Simulation summary

Calculations on the reaction NH2* + aniline → NHPh* + NH3 on α-cristobalite SiO₂(101) with a surface NH₂ density of 4.9 nm⁻² (at a gas pressure of 10 Pa, in a 1.63 nm² simulation cell) with transition-state theory on HSE06-D3(BJ)//r2SCAN+rVV10 (remark: not checked against measurements; the slab has a lower form; the surface is metastable, as it has a lower form) yield an Arrhenius activation energy for product desorption into the gas phase at 250 °C of 0.33 eV and a log10 of the first-order rate constant for desorption of the gaseous product in s⁻¹ at 250 °C of 12.0. Calculations on the gas-phase dissociative ionization e⁻ + GaF3(PMe3) → GaF2(PMe3) + F⁺ + 2 e⁻ with r2SCAN-D4//ωB97X-D3(BJ) (remark: not checked against measurements) yield a thermodynamic threshold energy at 0 K of 23.07 eV. With r2SCAN+rVV10//rev-vdW-DF2, we obtain for Mo(CO)₄ on the (110) surface of molybdenum (remark: the same calculation in rev-vdW-DF2 missed its lab check) a formation energy referenced to solid Mo and gas-phase CH₄, H₂O and H₂ of 4.05 eV. With RPBE//rev-vdW-DF2, we obtain for HCN adsorbed on the (110) facet of Mo₃Si with Si as the terminating layer (remark: the same calculation in rev-vdW-DF2 missed its lab check on binding energies) a harmonic free energy of adsorption at 10 Pa and 200 °C of 0.61 eV, a harmonic free energy of adsorption at 10 Pa and 300 °C of 0.88 eV and a harmonic free energy of adsorption at 10 Pa and 400 °C of 1.14 eV. With rev-vdW-DF2, we obtain for substitutional Ge at the Zr site 1.1 Å below the Si-terminated ZrSi₂(021) surface (axes c < a < b, Ge relaxes off the site) (remark: this method missed its lab check on pure metals; metastable, as a structure with a displaced host atom lies lower) a substitution energy E_sub (Ge on the Zr site, elemental solid reference states) of 3.30 eV. Calculations on the gas-phase dissociation tBuF⁺ → tBu + F⁺ (parent molecule: tert-butyl fluoride) with ωB97M-V//ωB97X-D3(BJ) (remark: not checked against measurements) yield an energy of dissociation at 0 K of 12.03 eV. With r2SCAN meta-GGA, we obtain for a freestanding 0.68 nm (112̄0) film of Ru (ruthenium) (P6₃/mmc) (5-atomic-layer-thick film) (remark: magnetic here, unlike the bulk, perhaps spuriously) a geometry-optimised interlayer separation (layers 1 and 2 from the top) of 1.240 angstrom, a geometry-optimised interlayer separation (layers 2 and 3 from the top) of 1.362 angstrom and a geometry-optimised interlayer separation (layers 3 and 4 from the top) of 1.362 angstrom. With HSE06 on r2SCAN+rVV10 geometries, we obtain for zirconium-doped, cation-deficient Al₀.₇₅Sc₀.₂₅N, hexagonal BN-like polymorph with planarity enforced, 6.25% dopant and 2.08% compensating vacancies on cation sites (cell and ions relaxed to zero stress, single Al₃₂Sc₁₂Zr₃N₄₈ SQS cell) (remark: not checked against measurements) a total energy relative to the wurtzite structure of 81.7 meV per formula unit. Calculations on the reaction cyclo[C(CH2CH3)CH2CH2CH2CH2]* → cyclo[C(CH2CH3)CH2CH2CH2CH]* + H* on Rh(211) with harmonic transition-state theory on r2SCAN+rVV10//rev-vdW-DF2 (remark: the same calculation in rev-vdW-DF2 missed its lab check on barriers; the slab's lower magnetic state isn't used) yield a log10 of the rate constant of the forward reaction in s⁻¹ at 200 °C of 13.0, a log10 of the rate constant of the forward reaction in s⁻¹ at 300 °C of 13.0, a log10 of the rate constant of the forward reaction in s⁻¹ at 400 °C of 13.0 and a log10 of the reverse rate constant in s⁻¹ at 300 °C, per site at unit coverages of 5.8. Calculations on the band of the Si-O stretch of O bonded to two Al and Si (mixed with the skeletal bend at Si bonded to two C, N and O; one mode per cell) at the reacting site after the step O-H* + SiMe2(NMe2)2 → O-SiMe2(NMe2)* + HNMe2 on hydroxylated α-Al₂O₃(0001) surface with 15.3 bridging OH groups per nm² (1.4 nm² surface cell) with DFT (PBEsol) (remark: such values missed their lab check in r2SCAN+rVV10; the product may have lower forms) yield an ω_harm of 896 1/cm. With transition-state theory on r2SCAN+rVV10, we obtain for the reaction O-H* + HfCl4 → O-HfCl3* + HCl at a full inhibitor layer of trimethoxy(propyl)silane (bound by Si(nPr)(OMe)3 + H* → SiC5H13O2* + CH4O; 1.8 per nm²), less one molecule per cell, on TiN(111), with a full layer of O in the places of the next N, and H on one O in three (1.62 nm² cell, gas at 10 Pa) (remark: not checked against measurements; with estimated vibrations) a log10 of the first-order rate constant for desorption of the gaseous product in s⁻¹ at 250 °C of 11.4 and a log10 of the reactive sticking probability at 250 °C of 0.0. With RPBE//r2SCAN+rVV10, we obtain for the etch step (*Ge)(*Si)(*SiF)SiF + HF(g) → (*Ge)(*SiF)SiF2 + *SiH (HF breaking the Si-Si back bond; Ge in place of one of the site's Si neighbours) on (100) silicon with a 2×1 dimer reconstruction and every dimer atom singly F-terminated (cell area 1.18 nm²) (remark: r2SCAN+rVV10 missed its lab check on barriers) an activation barrier relative to the adsorbed reactants of 1.53 eV, a transition-state energy relative to the separated reactants of 1.53 eV and a reverse barrier height of 1.84 eV. With r2SCAN meta-GGA, we obtain for a pair made of nitrogen at an interstitial site and nitrogen at an interstitial site (Nᵢ–Nᵢ) in 4H-silicon carbide (4H polytype, charge -2, Cs symmetry, local vibrational mode: the highest of 6 found about its light atoms) (remark: further local modes may be missing) a fractional contribution of one of the defect's two nitrogen atoms to the kinetic energy of the mode of 0.66, a kinetic energy distribution (KED) fraction for one carbon atom 1.44 Å from the defect's nitrogen of 0.27, a kinetic energy distribution (KED) fraction for one silicon atom 1.68 Å from the defect's nitrogen of 0.04 and a tilt of the oscillation direction away from the c-axis for one of the two N atoms of the defect complex of 84 degrees. With HSE06 hybrid DFT, we obtain for a barium atom occupying a silicon lattice site (Ba_{Si}) in beta-silicon nitride a r_min(Ba–N), charge state q = -1 of 2.44 angstrom, a Ba displacement from the ideal lattice site, charge state -1 of 2.27 angstrom, a r_min(Ba–N), charge state q = -2 of 2.42 angstrom and a Ba displacement from the ideal lattice site, charge state -2 of 2.26 angstrom. With PW6B95-D3(BJ)//ωB97X-D3(BJ), we obtain for the gas-phase reaction HfCpCl3 + Si(NH2)4 → Hf(NHSi(NH2)3)Cl3 + CpH (second reactant: a molecular model of an amino group; surface modeled: silicon nitride) (remark: not checked against measurements; the pair has a much lower bound form, so the molecule may stay on the site instead; the new group bends back onto the metal, which a surface may not allow) a ΔHr(T = 298 K) of 20.3 kJ mol⁻¹. Calculations on a C atom (bonded to 2 H, O and C) of gaseous ethoxytrimethylsilane (SiMe3(OEt)) (molecule in isolation) with r2SCAN ΔSCF on r2SCAN+rVV10 geometries yield a C 1s ionization potential (IP, relative to vacuum, aligned to one experimental line) of 292.04 eV, a C 1s BE shift from C with 4 bonded H neighbors in CH₄ vapor of 1.20 eV, a C 1s BE shift, initial-state part (reference: C bonded to 4 H in gas-phase CH₄) of 1.89 eV and a final-state contribution to the C 1s core-level shift relative to C bonded to 4 H in gas-phase CH₄ of -0.69 eV.